According to r²SCAN, Sr3AsSb (space group Pmmn) (remark: without LO-TO splitting) has a highest optical phonon frequency at Γ of 168 cm⁻¹. According to r²SCAN, Al1 Co2 Si1 (space group Fm-3m, No. 225) (-0.8% biaxial strain in the (110) plane) (remark: without LO-TO splitting) has a highest optical phonon frequency at Γ of 389 cm⁻¹.